DFT results

[r2SCAN] Zr2Cu on β-Ga2O3(001): interface energy = -4.04 J/m²
[r2SCAN+rVV10 with HSE06 band edges] Pnma TiSi(210) on I41/a HfGeO4(001) (remark: this method failed a lab check: a barrier's change between two metals on one substrate): electron barrier = 1.49 eV, hole barrier = 4.76 eV